Simulation summary

According to DFT (r2SCAN), K5IrO6 in C2/m, No. 12 has an occupation n_3p per K atom of 5.9, an occupied K 3p band center relative to the valence band maximum of -13.02 eV, an occupation n_5d per Ir atom of 5.9, an occupied Ir 5d band center relative to the valence band maximum of -5.49 eV, an occupation n_2p per O atom of 5.0 and an occupied O 2p band center relative to the valence band maximum of -2.27 eV. According to DFT (r2SCAN), AgPbBiF6 in P-31c, No. 163 has a VB1–VB2 splitting of 0.00 eV.